DFT results

r²SCAN predicts that NbCrMnGaC$_2$ in P$\bar{6}$m2 has a magnetic moment per atom of 0.00 μB/atom.

r²SCAN predicts that the (010) surface of Na2S5 in Pnma (another cut) has an E$_{surf}$ of 0.27 J/m².